Simulation summary

r2SCAN+rVV10 gives wurtzite GaN with 8.33% B on the cation sublattice ((0001) film, in-plane biaxial strain -3%, a single quasi-random Ga44B4N48 configuration) an effective coordination number of Ga of 4.0, a mean bond length of Ga of 1.910 Å, an effective coordination number of B of 3.8, a mean bond length of B of 1.615 Å, an effective coordination number of N of 3.7 and a mean bond length of N of 1.859 Å.
r2SCAN+rVV10 predicts that h-BN-like Ga0.75Sc0.25N with 8.33% La substitution on the cation sublattice, layers constrained to be planar (fully relaxed, single Ga32Sc12La4N48 SQS) has an effective coordination number of Ga of 3.8, a mean bond length of Ga of 1.990 Å, an effective coordination number of La of 4.7, a mean bond length of La of 2.350 Å, an effective coordination number of Sc of 4.4 and a mean bond length of Sc of 2.125 Å.
r2SCAN+rVV10 predicts that wurtzite GaN with Ca on 12.5% of the cation sites and compensating vacancies on 4.17% of the N sites (fully relaxed, single Ga42Ca6N46 SQS) has an effective coordination number of Ga of 3.9, a mean bond length of Ga of 1.949 Å, an effective coordination number of Ca of 3.3, a mean bond length of Ca of 2.270 Å, an effective coordination number of N of 3.8 and a mean bond length of N of 1.960 Å.
r2SCAN+rVV10 gives wurtzite GaN with Mg on 16.7% of the cation sites and Nb on 8.33% of the cation sites (stress-free, one quasi-random Ga36Mg8Nb4N48 cell) an effective coordination number of Ga of 3.9, a mean bond length of Ga of 1.948 Å, an effective coordination number of Mg of 3.9, a mean bond length of Mg of 2.049 Å, an effective coordination number of Nb of 3.9 and a mean bond length of Nb of 1.948 Å.
r2SCAN+rVV10 gives wurtzite-type GaN with Sc substituting 16.7% of the cations in c-axis-oriented columns (Ga40Sc8N48 cell at its equilibrium lattice parameters) an effective coordination number of Ga of 4.0, a mean bond length of Ga of 1.949 Å, an effective coordination number of Sc of 4.0, a mean bond length of Sc of 2.080 Å, an effective coordination number of N of 3.9 and a mean bond length of N of 1.965 Å.
r2SCAN+rVV10 predicts that ZrO2:Ga (Pca2₁, 12.5% cation-site substitution, 3.12% of O sites vacant for charge balance) ((001) film, in-plane biaxial strain 0%, a single quasi-random Zr28Ga4O62 configuration) (remark: the polar phase is strongly distorted) has an effective coordination number of Ga of 5.1, a mean bond length of Ga of 1.956 Å, an effective coordination number of Zr of 6.3, a mean bond length of Zr of 2.129 Å, an effective coordination number of O of 3.2 and a mean bond length of O of 2.105 Å.
r2SCAN+rVV10 predicts that tetragonal (P42/nmc) Hf0.5Zr0.5O2 with Ga on 6.25% of the cation sites and compensating vacancies on 1.56% of the O sites (clamped to the polar phase's (111) plane at +1% biaxial strain, in its own lowest orientation, one quasi-random Hf15Zr15Ga2O63 cell) (remark: the tetragonal cell is distorted, and is tetragonal only on average) has an effective coordination number of Ga of 4.0, a mean bond length of Ga of 1.897 Å, an effective coordination number of Hf of 6.4, a mean bond length of Hf of 2.125 Å, an effective coordination number of Zr of 6.5 and a mean bond length of Zr of 2.145 Å.
r2SCAN+rVV10 gives antipolar orthorhombic (Pbca) ZrO2 with Ga on 3.12% of the cation sites and Nb on 3.12% of the cation sites (stress-free, one quasi-random Zr30GaNbO64 cell) an effective coordination number of Ga of 5.8, a mean bond length of Ga of 2.047 Å, an effective coordination number of Zr of 6.8, a mean bond length of Zr of 2.148 Å, an effective coordination number of Nb of 6.6 and a mean bond length of Nb of 2.047 Å.
r2SCAN+rVV10 predicts that wurtzite GaN doped with Ti (18.8% of cation sites), charge-compensated by cation vacancies (6.25% of cation sites) (fully relaxed, single Ga36Ti9N48 SQS) has an effective coordination number of Ga of 4.0, a mean bond length of Ga of 1.943 Å, an effective coordination number of Ti of 3.8, a mean bond length of Ti of 1.912 Å, an effective coordination number of N of 3.7 and a mean bond length of N of 1.936 Å.
r2SCAN+rVV10 predicts that polar orthorhombic (Pca21) HfO2 with Ga on 12.5% of the cation sites and Nb on 12.5% of the cation sites (stress-free, one quasi-random Hf24Ga4Nb4O64 cell) has an effective coordination number of Ga of 5.4, a mean bond length of Ga of 2.005 Å, an effective coordination number of Hf of 6.5, a mean bond length of Hf of 2.115 Å, an effective coordination number of Nb of 6.2 and a mean bond length of Nb of 2.028 Å.
r2SCAN+rVV10 gives wurtzite GaN with 16.7% Gd on the cation sublattice ((0001) film, in-plane biaxial strain +1%, a single quasi-random Ga40Gd8N48 configuration) an effective coordination number of Ga of 4.0, a mean bond length of Ga of 1.968 Å, an effective coordination number of Gd of 4.0, a mean bond length of Gd of 2.255 Å, an effective coordination number of N of 3.7 and a mean bond length of N of 1.987 Å.
r2SCAN+rVV10 predicts that antipolar orthorhombic Hf0.5Zr0.5O2 (space group Pbca) in which lanthanum and gallium substitute for 3.12% and 3.12% of the cations, respectively, and 1.56% of the oxygen sites are left empty to compensate (fully relaxed, single Hf15Zr15LaGaO63 SQS) has an effective coordination number of Ga of 5.5, a mean bond length of Ga of 2.017 Å, an effective coordination number of O of 3.4 and a mean bond length of O of 2.135 Å.
r2SCAN+rVV10 predicts that layered hexagonal (held flat) Ga0.75Sc0.25N with La on 12.5% of the cation sites (stress-free, one quasi-random Ga30Sc12La6N48 cell) has an effective coordination number of Ga of 3.6, a mean bond length of Ga of 1.984 Å, an effective coordination number of La of 4.6, a mean bond length of La of 2.364 Å, an effective coordination number of Sc of 4.5 and a mean bond length of Sc of 2.135 Å.
r2SCAN+rVV10 predicts that gallium and scandium co-doped monoclinic Hf0.5Zr0.5O2 (P21/c) on 3.12% and 3.12% of cation sites respectively, with 1.56% of O sites vacant for charge compensation (fully relaxed, single Hf15Zr15GaScO63 SQS) has an effective coordination number of Ga of 5.2, a mean bond length of Ga of 1.991 Å, an effective coordination number of Hf of 6.7, a mean bond length of Hf of 2.124 Å, an effective coordination number of Zr of 6.6 and a mean bond length of Zr of 2.136 Å.
r2SCAN+rVV10 gives rs-Ga0.75Sc0.25N with 12.5 cation% Gd (fully relaxed, single Ga30Sc12Gd6N48 SQS) an effective coordination number of Ga of 4.8, a mean bond length of Ga of 2.084 Å, an effective coordination number of Sc of 5.7, a mean bond length of Sc of 2.212 Å, an effective coordination number of Gd of 5.7 and a mean bond length of Gd of 2.363 Å.
r2SCAN+rVV10 predicts that wurtzite GaN with 25% Ca and 12.5% Ta on the cation sublattice (fully relaxed, single Ga30Ca12Ta6N48 SQS) has an effective coordination number of Ga of 3.7, a mean bond length of Ga of 1.958 Å, an effective coordination number of Ta of 3.9, a mean bond length of Ta of 1.952 Å, an effective coordination number of Ca of 4.0 and a mean bond length of Ca of 2.270 Å.
r2SCAN+rVV10 predicts that NaCl-type GaN with Ti on 12.5% of cation sites, compensated by 4.17% cation-site vacancies (fully relaxed, single Ga40Ti6N48 SQS) has an effective coordination number of Ga of 5.9, a mean bond length of Ga of 2.099 Å, an effective coordination number of Ti of 5.1, a mean bond length of Ti of 2.044 Å, an effective coordination number of N of 5.6 and a mean bond length of N of 2.093 Å.
r2SCAN+rVV10 gives rock salt Ga0.75Sc0.25N with In on 2.08% of the cation sites (stress-free, one quasi-random Ga35Sc12InN48 cell) an effective coordination number of Ga of 5.9, a mean bond length of Ga of 2.127 Å, an effective coordination number of Sc of 6.0, a mean bond length of Sc of 2.194 Å, an effective coordination number of In of 5.9 and a mean bond length of In of 2.220 Å.
r2SCAN+rVV10 predicts that rock salt GaN with Ca on 8.33% of the cation sites and Ti on 8.33% of the cation sites (stress-free, one quasi-random Ga40Ca4Ti4N48 cell) has an effective coordination number of Ga of 5.8, a mean bond length of Ga of 2.112 Å, an effective coordination number of Ti of 5.6, a mean bond length of Ti of 2.074 Å, an effective coordination number of Ca of 6.0 and a mean bond length of Ca of 2.306 Å.
r2SCAN+rVV10 predicts that wurtzite Ga0.75Sc0.25N with 33.3% Al on the cation sublattice (fully relaxed, single Ga20Al16Sc12N48 SQS) has an effective coordination number of Ga of 4.0, a mean bond length of Ga of 1.955 Å, an effective coordination number of Al of 4.0, a mean bond length of Al of 1.903 Å, an effective coordination number of Sc of 4.0 and a mean bond length of Sc of 2.074 Å.
r2SCAN+rVV10 gives wurtzite GaN with In on 8.33% of the cation sites ((0001) film at +2% biaxial strain, one quasi-random Ga44In4N48 cell) an effective coordination number of Ga of 4.0, a mean bond length of Ga of 1.968 Å, an effective coordination number of In of 4.0, a mean bond length of In of 2.134 Å, an effective coordination number of N of 3.9 and a mean bond length of N of 1.976 Å.
r2SCAN+rVV10 gives wurtzite GaN with 12.5% Li and 12.5% Ta on the cation sublattice (fully relaxed, single Ga36Li6Ta6N48 SQS) an effective coordination number of Ga of 3.8, a mean bond length of Ga of 1.939 Å, an effective coordination number of Ta of 3.9, a mean bond length of Ta of 1.959 Å, an effective coordination number of Li of 3.7 and a mean bond length of Li of 2.018 Å.
r2SCAN+rVV10 predicts that NaCl-type GaN with Hf on 6.25% of cation sites, compensated by 2.08% cation-site vacancies (fully relaxed, single Ga44Hf3N48 SQS) has an effective coordination number of Ga of 5.9, a mean bond length of Ga of 2.108 Å, an effective coordination number of Hf of 5.9, a mean bond length of Hf of 2.165 Å, an effective coordination number of N of 5.8 and a mean bond length of N of 2.112 Å.
r2SCAN+rVV10 predicts that rocksalt-structured GaN with 4.17% of its cation sites taken by Ca and 4.17% by Zr (fully relaxed, single Ga44Ca2Zr2N48 SQS) has an effective coordination number of Ga of 5.9, a mean bond length of Ga of 2.113 Å, an effective coordination number of Zr of 6.0, a mean bond length of Zr of 2.193 Å, an effective coordination number of Ca of 6.0 and a mean bond length of Ca of 2.303 Å.